DFT results

Crystal & Space group & System & Theory & Remark & Result \\
\hline
monoclinic zirconia & P21/c & Ca(Zr)-Ti(Zr), minimum-energy configuration at every charge state & HSE & the pair may not be bound; not checked against measurements & relaxation volume in charge state -3 with the Fermi level at the valence band maximum 7.0 Å^3; V_rel (q = -3, E_F = CBM) 8.7 Å^3 \\
monoclinic hafnium oxide & - & Ta(Hf)-Zr(Hf), charge 0, spin 1/2, about C1 symmetry, nucleus: Hf with 7 O at 2.04 to 2.25 Å, 3.44 Å from the atom with the most spin & DD-PBE0 on HSE06 geometries & - & net spin within the atom's Voronoi cell 0.007 electrons \\
a-InZnO (In:Zn = 2:1) & - & In atom (bonded to 6 O; 2.59 Å from the defect) at interstitial H (charge +1; as a hydroxyl; nearest metals In at 2.6 Å, In at 2.6 Å, In at 2.9 Å, In at 3.4 Å and In at 3.5 Å) & r²SCAN & such values missed their lab check, which had only other elements; a learned potential made the glass & ¹¹⁵In quadrupolar coupling constant C_Q -214 MHz; η_Q 0.67 \\
(101) surface of α-cristobalite SiO2 with 4.9 Q³ silanols/nm² & - & band of the torsion of OH bonded to Si (one mode per cell) at the reacting site before the step O-MoCl4* + N2H4 → O-MoCl3(NHNH2)* + HCl (earlier: MoCl5 binds at O-H and loses Cl as HCl), cell area 1.6 nm² & GGA-PBEsol & not checked against measurements & out-of-plane IR intensity per cell 7.2 km/mol \\
wurtzite beryllium oxide & P63mc & point defect Si(Be), defect charge of +2 & r2SCAN + T-matrix & not checked against measurements; the defect's scattering is probably a little low; a charged defect's resonance can depend on the cell's size & lowest resonant phonon-scattering frequency, sharp or broad, from the scattering phase shifts 9.7 THz \\
a-GaZnO (Ga:Zn = 5:1) & - & O atom (bonded to 2 Ga and 1 Zn; 3.86 Å from the defect) at an O vacancy holding two H (charge 0; as two H on metals; the missing O was bonded to 3 Ga; nearest metals Ga at 1.8 Å, Ga at 2.1 Å, Ga at 2.2 Å, Ga at 3.1 Å and Zn at 3.4 Å) & LAK on r2SCAN geometries & such values missed their lab check; a learned potential made the glass & oxygen-17 quadrupolar coupling C_Q 5.50 MHz \\
water-induced Ge–Si bond scission in aqueous GeH2(SiH3)-SiH3 (a molecular model of SiGe) & - & cluster-continuum, 1 added explicit waters, pure H2O, direct pathway without adduct intermediate & ωB97M-V/SMD//B3LYP-D4 & this method missed its lab check; the change with temperature is unreliable; ωB97M-V's barriers for Ge and SiGe are far above those from measured etch rates & ΔG‡ at 80 °C (maximum rise in G from the reactants or any prior minimum) 214.4 kJ mol⁻¹; log10 of the Eyring rate constant per bond (s⁻¹) in pure water at 80 °C -18.9; ΔG‡ at 160 °C (maximum rise in G from the reactants or any prior minimum) 224.3 kJ mol⁻¹; log10 of the Eyring rate constant per bond (s⁻¹) in pure water at 160 °C -14.1 \\
Ga- and V-codoped o-ZrO2 (Pca2₁), Ga at 3.12% and V at 3.12% of the cation sublattice & - & no applied stress, random alloy modelled by one Zr30GaVO64 SQS, single-domain, axis convention: 1 the longest axis, 3 parallel to P on the fluorite-referenced branch & r2SCAN+rVV10 & - & clamped-ion piezoelectric constant e33 0.63 C m⁻²; relaxed-ion minus clamped-ion piezoelectric constant e33 -2.51 C m⁻²; frozen-ion elastic constant C33 430 GPa \\
Zn-for-W substitution in amorphous W39Si23N38 & - & arithmetic mean over sites & PBEsol on r2SCAN geometries & not checked against measurements; a learned potential made the glass; some hops don't start from their lowest state; only 1 site gave a value; sites were chosen for an easy hop of the host's atom & attractive interaction energy with a neighbouring W vacancy (negative if repulsive) 1.02 eV; Q − Q_self for the vacancy hop, with W as the self-diffusing atom (barrier difference less binding) -1.73 eV \\
reaction TiCpCl3* → TiCpCl2* + Cl* on Al-terminated Al3Ti(110) precovered with 17.1 H per nm² & - & surface cell area 1.4 nm² & harmonic transition-state theory on r2SCAN+rVV10//rev-vdW-DF2 & the same calculation in rev-vdW-DF2 missed its lab check on clean surfaces' barriers; the layer rearranges into a higher form than its reference, and a lower one may exist; the search may have missed a lower arrangement of the layer; may be too fast, as any rise to the separated fragments isn't counted & lg(k_fwd/s⁻¹) at 200 °C 10.2; lg(k_fwd/s⁻¹) at 300 °C 10.6; lg(k_fwd/s⁻¹) at 400 °C 10.9 \\
encounter complex for gas-phase conversion of IrH(CO)4 and Zn(C2H5)2 into Ir(C2H5)(CO)4 and ZnH(C2H5) by ligand exchange & - & calculated as a singlet & ωB97X-D3(BJ) & - & Zn-H bond distance (bond that forms during the reaction) 3.63 Å; Mayer bond order of the new Zn–H bond made by the reaction 0.00 \\
Ge dangling bond (backed by three Si) with N in place of the Ge near the interface of SiO2 on relaxed Si0.75Ge0.25(001) & - & Si0.75Ge0.25 side of interface 2, d = 0.6 Å & HSE & one site in one model & net spin magnetic moment in charge state -1 1 μB; shortest bond distance from the N atom, to a neighbouring Si, charge state -1 1.655 Å; IAO partial charge on N (charge state -1) -1.10 e; largest local magnetic moment by Hirshfeld analysis, on Si, charge state -1 0.45 μB \\
atomic Ti incorporated interstitially in silicon-rich a-SiN:H ([H] = 13 at.%) & - & q = +3, midgap Fermi level, mean over the most stable site in each supercell & PBEsol on r2SCAN geometries & not checked against measurements; the glass is a bond-switching model; the guest binds to a flaw of the glass in some cells & heat of solution relative to bulk Ti 3.37 eV; dissolution energy with respect to a free Ti atom -2.45 eV \\
interstitial H near the HfO2–InAs(001) interface (In-terminated InAs) & - & 1.3 Å into the InAs from interface 1, the upper cation-terminated (001) face of InAs against HfO2, bonded to 1 O at charge +1, bonded to 1 O at charge -1, Fermi level at the VBM of InAs, against H2 molecules & HISS & one site in one model; the H stays a proton, with its electrons on the stack's own atoms; its depth differs with its charge; not checked against measurements & formation energy (q = -1) 0.92 eV \\
reaction [Hf(OH)6]²⁻ + C6H6O ⇌ [Hf(C6H5O)(OH)5]²⁻ + H2O in aqueous solution & - & ligand, in any protonation state: phenolate & PBE0-D3(BJ)/SMD//B3LYP-D4 with 12 explicit outer waters & not checked against measurements, and ωB97M-V/SMD's mean absolute error on binding constants is 2.5 log units; a structure keeps a stray imaginary mode & logarithm of the equilibrium constant (log_10 K) at 25 °C 5.1 \\
Co substituting for Al at the Σ3 (112)[1-10] symmetric tilt grain boundary of L1₂ Al3Sc & - & 0.61 solutes per nm² of boundary & r²SCAN & the functionals differ on the solute's moment & moment on the Co solute atom 1.11 μB \\